WTaAl$_{2}$ (space group Cmmm) was studied in r²SCAN, where its D$_{calc}$ equals 10.94 g/cm^3, its mean NN distance equals 2.765 Å, its unit cell dimension a equals 5.530 Å, its unit-cell parameter b equals 8.304 Å, its cell parameter along the c axis equals 2.769 Å and its average distance from the W site to its 12 nearest neighbors equals 2.824 Å.

LiCuGa2S4 (space group I-42m) was studied in HSE, where its D$_{calc}$ equals 3.643 g/cm^3, its mean NN distance equals 2.312 Å, its unit cell dimension a equals 5.254 Å, its cell parameter along the c axis equals 11.17 Å and its mean interatomic distance between sulfur and its 4 nearest neighbouring atoms equals 2.324 Å.

NbZrCN (space group Pmm2) was studied in r²SCAN, where its D$_{calc}$ equals 7.491 g/cm^3, its mean NN distance equals 2.247 Å, its unit cell dimension a equals 3.153 Å, its unit-cell parameter b equals 5.430 Å, its cell parameter along the c axis equals 5.442 Å and its average distance from the Nb site to its 6 nearest neighbors equals 2.238 Å.

CsRb$_{5}$OTe$_{2}$ (space group Cm) was studied in r²SCAN, where its D$_{calc}$ equals 4.003 g/cm^3, its mean NN distance equals 2.971 Å, its unit cell dimension a equals 13.74 Å, its unit-cell parameter b equals 7.962 Å, its cell parameter along the c axis equals 6.304 Å and its conventional-cell β equals 91.18 deg.

SrLiSb (space group P$\bar{6}$m2) was studied in HSE, where its D$_{calc}$ equals 4.175 g/cm^3, its mean NN distance equals 2.976 Å, its unit cell dimension a equals 4.677 Å, its cell parameter along the c axis equals 4.542 Å and its average distance from the Sb site to its 3 nearest neighbors equals 2.700 Å.

ordered Sr$_{0.5}$Ca$_{0.5}$PbTe$_{0.5}$SeS$_{0.5}$ (space group Pm) was studied in HSE, where its D$_{calc}$ equals 5.979 g/cm^3, its mean NN distance equals 3.000 Å, its unit cell dimension a equals 7.581 Å, its unit-cell parameter b equals 4.371 Å, its cell parameter along the c axis equals 7.637 Å and its conventional-cell β equals 109.3 deg.

Within r²SCAN, Ca2BN2I (space group R-3m) is found to have a D$_{calc}$ of 3.361 g/cm^3, a mean NN distance of 2.023 Å, a unit cell dimension a of 3.943 Å, a cell parameter along the c axis of 27.06 Å and an average distance from the I site to its 6 nearest neighbors of 3.319 Å.

ordered In$_{0.25}$Al$_{0.75}$P (space group Pmm2) was studied in r²SCAN, where its D$_{calc}$ equals 3.056 g/cm^3, its mean NN distance equals 2.390 Å, its unit cell dimension a equals 3.942 Å, its unit-cell parameter b equals 7.898 Å, its cell parameter along the c axis equals 5.579 Å and its mean interatomic distance between aluminum and its 4 nearest neighbouring atoms equals 2.380 Å.

Hf$_{3}$NbC$_{4}$ (space group Pm$\bar{3}$m) was studied in r²SCAN, where its D$_{calc}$ equals 11.57 g/cm^3, its mean NN distance equals 2.298 Å, its unit cell dimension a equals 4.596 Å and its average distance from the Nb site to its 6 nearest neighbors equals 2.298 Å.

Na$_{3}$Ag$_{2}$AuCl$_{6}$ (space group C2/m) was studied in GGA-PBEsol, where its D$_{calc}$ equals 3.510 g/cm^3, its mean NN distance equals 2.406 Å, its unit cell dimension a equals 7.163 Å, its unit-cell parameter b equals 12.34 Å, its cell parameter along the c axis equals 7.758 Å and its conventional-cell β equals 106.6 deg.

As measured, Au (native gold, Fm-3m) has a density of 19.3 g/cm³. Au (space group R$\bar{3}$m) was studied in r²SCAN, where its D$_{calc}$ equals 18.59 g/cm^3, its mean NN distance equals 2.892 Å, its unit cell dimension a equals 2.892 Å, its cell parameter along the c axis equals 21.86 Å and its shortest Au nearest-neighbor distance equals 2.892 Å.

BaSrCdCl6 (space group Imm2) was studied in r²SCAN, where its D$_{calc}$ equals 3.605 g/cm^3, its mean NN distance equals 2.864 Å, its unit cell dimension a equals 5.101 Å, its unit-cell parameter b equals 6.993 Å, its cell parameter along the c axis equals 14.21 Å and its mean distance between the Cl site and its first-shell neighbors equals 3.243 Å.